Computed values

* amorphous Ga-Zn oxide (Ga:Zn = 1:2), O atom (bonded to 3 Zn; 2.69 Å from the defect) at an O vacancy holding one H (charge +1; as H on metal; the missing O was bonded to 1 Ga and 3 Zn; nearest metals Ga at 1.8 Å, Zn at 1.9 Å, Zn at 2.4 Å, Zn at 3.0 Å and Zn at 3.2 Å): DFT-r2SCAN (remark: such values missed their lab check; a learned potential made the glass) oxygen-17 quadrupolar coupling C_Q 5.10 MHz, quadrupolar asymmetry 0.39